| crystal | system | functional | remark | log10(net TOF / s⁻¹) at 150 °C, without competing reactions | log10(net TOF / s⁻¹) at 250 °C, without competing reactions | log10(net TOF / s⁻¹) at 350 °C, without competing reactions |
|---|---|---|---|---|---|---|
| SiOCH, modeled as methylated amorphous SiO2 with 2.8 Si-CH3 and 1.4 OH per nm² | reaction O-[C3H9Si]* + Ru(EtCp)2 → O-Ru(EtCp)* + [C3H9Si]EtCp (Ru(EtCp)2 = bis(ethylcyclopentadienyl)ruthenium) at a full inhibitor layer of (dimethylamino)trimethylsilane (bound by SiMe3(NMe2) + H* → SiC3H9* + C2H7N; 0.7 per nm²), at a gas pressure of 10 Pa, in a 1.45 nm² simulation cell | transition-state theory on ωB97M-V//r2SCAN+rVV10 | not checked against measurements; a higher saddle may lie on the way; from a constrained structure, not a true saddle; one patch of a glass that a learned potential made; the slab may have a lower form; with estimated vibrations | -39.5 | -31.6 | -26.6 |